DFT results

## Pt2 S1 Se5 V1 (Cm), 2D sheet, number of layers: 1
r²SCAN+D3(BJ) results
formation energy: -0.5 eV per atom

## Cu4 Rh1 Ta1 (F-43m)
r²SCAN+SOC results
remark: doubtful: it includes the strain energy of another functional's geometry
formation energy: -0.2 eV per atom

## In1 S1 Se1 Zr1 (R3m)
optB86b-vdW results
remark: doubtful: it includes the strain energy of another functional's geometry
formation energy: -1.1 eV per atom

## Al1 In2 Ir4 Sn3 (P2/m)
HSE06 hybrid DFT results
formation energy: -0.4 eV per atom

## Au3Ag8 (C2/m)
HSE06 hybrid DFT results
remark: doubtful: it includes the strain energy of another functional's geometry
formation energy: 0.0 eV per atom

## A15 V3Pt (Pm-3n)
HSE06 hybrid DFT results
formation energy: -0.5 eV per atom

## At3 La1 (Cmcm), 2D sheet, number of layers: 1
r²SCAN+D4 results
formation energy: -1.7 eV per atom

## Sr8Si3GeO16 (P1)
AM05 results
remark: doubtful: it includes the strain energy of another functional's geometry
formation energy: -3.0 eV per atom